Within LDA, ordered Ta₁.₅Nb₀.₅O₅ (Pm, #6) (ε_biax = +3.6% in the (001) plane, all other strains zero) is found to have an electron effective mass of 1.19 m_e. Within EAM (force field), ZrAu4 (Pnma) (+1.12% shear strain between [100] and [010]) is found to have a strain-induced change in total energy of 0.141 meV atom⁻¹ and a shear stress of 0.199 GPa. GeSi₁₁ (Pmm2, #25) was studied in LDA (remark: doubtful), where its electron effective mass equals 0.26 m_e. C11b Hf₂Cu was studied in SevenNet-l3i5 (machine-learned potential), where its softest optical mode frequency at q = 0 (negative if unstable) equals 96.49 cm^-1. Within PBEsol, the lead zirconium hafnium oxide Pb₂ZrHfO₆ (P4mm, #99) is found to have a mh* (harmonic average over directions) of 0.562 m_e and a ΔE (vs. Pmm2 phase) of -0.07 meV atom⁻¹. MoPBr (P-6m2, #187) (at 6 GPa) was studied in PBE+D3(BJ), where its volume equals 17 A^3/atom. Within PBEsol, ordered W₀.₂₅Mo₀.₇₅ (Cmmm, #65) (-3% strain applied along the [010] axis) is found to have a cell length a of 3.168 Å, a b of 4.304 Å, a length of lattice vector c of 8.977 Å, a ρ of 12.80 g/cm^3, a mean distance to the closest neighbouring atom of 2.672 Å and a smallest first-neighbour distance of tungsten of 2.672 Å. MnFe3 (C2/m) (-1% biaxial strain in the (001) plane) was studied in PBE (remark: doubtful), where its cell length a equals 8.211 Å, its b equals 2.450 Å, its length of lattice vector c equals 4.371 Å, its ρ equals 8.507 g/cm^3, its mean distance to the closest neighbouring atom equals 2.450 Å and its smallest first-neighbour distance of iron equals 2.450 Å.